At the HSE06 at r2SCAN's lattice level, the beryllium-vacancy pair (Be_{Ga}–V_{Sb}) in cubic gallium antimonide (charge +2, C3v symmetry, local vibrational mode: the highest of 2, 2-fold degenerate) shows a harmonic vibrational frequency (64-site supercell, single k-point) of 527 1/cm.

At the r2SCAN+rVV10 level, the band of the Zr-O stretch of O bonded to two Zn and Zr (mixed with the symmetric Zn-O stretch of O bonded to two Zn and Zr; one mode per cell) at the reacting site after the step O-ZrCl3* + H2O → O-ZrCl2(OH)* + HCl (earlier: ZrCl4 binds at O-H and loses Cl as HCl) on amorphous InGaZnO4 surface carrying 6.9 × 10¹⁴ OH/cm² (1.2 nm² surface cell) (remark: such values missed their lab check in r2SCAN+rVV10; one small patch, and a learned potential made the glass; other bonds also changed, which the equation doesn't show; the product may have lower forms) shows a harmonic vibrational wavenumber ν̃ of 700 1/cm and a ν̃_harm with H replaced by ²H of 700 1/cm.

According to r2SCAN+rVV10, the band of the O-H stretch of OH bonded to Hf (the 2nd highest in wavenumber of 3 such; one mode per cell) at the reacting site before the step Hf-O-H* + SiH(NMe2)3 → Hf-O-SiH(NMe2)2* + HNMe2 (earlier: HfCl4 binds at O-H and loses Cl as HCl, then H2O replaces the grafted group's Cl with OH, releasing HCl (three times)) on (101) surface of α-cristobalite SiO2 with 4.9 Q³ silanols/nm² (1.6 nm² surface cell) (remark: such values missed their lab check in r2SCAN+rVV10) has a harmonic vibrational wavenumber ν̃ of 3852 1/cm, a band position with Morse anharmonic correction of 3667 1/cm and a ν̃_harm with H replaced by ²H of 2806 1/cm.

At the HSE06 at r2SCAN's lattice level, N on P's site next to O on P's site in zinc-blende InP (F-43m) (charge -1, C1 but nearly Cs symmetry, local vibrational mode: the highest of 5, mainly a stretch of In-N) shows a harmonic vibrational frequency (64-site supercell, single k-point) of 496 1/cm.

At the r²SCAN level, Al on Zr's site next to Si on Zr's site in monoclinic ZrO2 (P21/c) (charge -1, C1 symmetry, local vibrational mode: the highest of 3) (remark: its lab check passed, but had no case like this) shows an ω_harm of 895 1/cm, a harmonic vibrational frequency (72-site supercell, single k-point) of 895 1/cm and a harmonic vibrational frequency with silicon-30 substituted for the defect's silicon-28 atom of 884 1/cm.

According to r2SCAN+rVV10, the band of the antisymmetric N-H stretch of hydrogen-bonded NH2 bonded to Si (one mode per cell) at the reacting site after the step Ru(chd)(CO)3 → Ru(chd)(CO)2* + CO (chd = 1,3-cyclohexadiene) on β-Si3N4(0001) with 6.0 NH2 and 6.0 NH per nm² (1.5 nm² cell) (remark: such values missed their lab check in r2SCAN+rVV10; the product may have lower forms) has a harmonic vibrational wavenumber ν̃ of 3642 1/cm and a ν̃_harm with H replaced by ²H of 2688 1/cm.

According to r2SCAN+rVV10, a gain peak (mostly the O-H stretch of weakly hydrogen-bonded OH bonded to Al and Hf) in the infrared difference spectrum (after less before, reacting groups only, field normal to the surface, 20 cm-1 line width) of the step O-H* + AlEt3 → O-AlEt2* + C2H6 on hydroxylated (-111)-oriented monoclinic HfO2 surface with 2.3 × 10¹⁴ terminal and 2.3 × 10¹⁴ bridging OH per cm² (1.3 nm² surface cell) (remark: such values missed their lab check in r2SCAN+rVV10; the product may have lower forms) has a harmonic vibrational wavenumber ν̃ of 3714 1/cm.

According to rev-vdW-DF2, the band of the C-O stretch of CO bonded to Ru (the higher in wavenumber of 2 such; one mode per cell) at the reacting site after the step Ru(chd)(CO)3 → Ru(chd)(CO)2* + CO (chd = 1,3-cyclohexadiene) on hydroxylated α-Al2O3(0001) surface with 15.3 bridging OH groups per nm² (1.4 nm² surface cell) (remark: such values missed their lab check in r2SCAN+rVV10; the product may have lower forms) has a harmonic vibrational wavenumber ν̃ of 1963 1/cm.

At the r2SCAN+rVV10 level, the band of the Si-H stretch of SiH bonded to three Si (2 modes per cell) at the reacting site after the step Br* + H* → HBr(g) (at two bonded surface atoms (Ge-Br and Ge-H)) on H-terminated Si(110) (apart from the reaction site) (1.3 nm² surface cell) (remark: the product may have lower forms) shows an intensity-weighted centroid of the harmonic frequencies of 2141 1/cm, a band position with Morse anharmonic correction of 2061 1/cm and a ν̃_harm with H replaced by ²H of 1540 1/cm.

At the rev-vdW-DF2 level, the band of the in-plane vibration of H bonded to three Mo (mixed with the up-and-down vibration of H bonded to three Mo; the higher in wavenumber of 2 such; one mode per cell) at the reacting site after the step N2H4 → NHNH2* + H* (N2H4 dissociates at a bond to H) on bare molybdenum (110) substrate (1.1 nm² surface cell) (remark: such values missed their lab check in r2SCAN+rVV10; the product may have lower forms) shows a harmonic vibrational wavenumber ν̃ of 812 1/cm.

At the rev-vdW-DF2 level, the band of the symmetric Ru-B stretch of B bonded to three Ru (one mode per cell) at the reacting site after the step BH3 → BH2* + H* on bare ruthenium (0001) substrate (1.0 nm² surface cell) (remark: such values missed their lab check in r2SCAN+rVV10; the product may have lower forms) shows a harmonic vibrational wavenumber ν̃ of 533 1/cm.

At the rev-vdW-DF2 level, the band of the rock of CH3 bonded to N (the higher in wavenumber of 2 such; 3 modes per cell) at the reacting site after the step O-H* + Hf(NMe2)4 → O-Hf(NMe2)3* + HNMe2 on (0001)-oriented SiC (4H polytype) with one OH bonded to each uppermost silicon atom (1.0 nm² surface cell) (remark: an idealized termination; the product may have lower forms) shows an intensity-weighted centroid of the harmonic frequencies of 1230 1/cm.

At the r2SCAN+rVV10 level, the band of the bend of CH bonded to two C and Ru (mixed with the C-C stretch of CH bonded to two C and Ru; the highest in wavenumber of 5 such; one mode per cell) at the reacting site after the step Ru(EtCp)2 → C14H17Ru* + H* (Ru(EtCp)2 dissociates at a C-H bond of an ethyl's CH3) on bare iridium (111) substrate (1.0 nm² surface cell) (remark: such values missed their lab check in r2SCAN+rVV10; the product may have lower forms) shows a harmonic vibrational wavenumber ν̃ of 1420 1/cm and a ν̃_harm with H replaced by ²H of 1318 1/cm.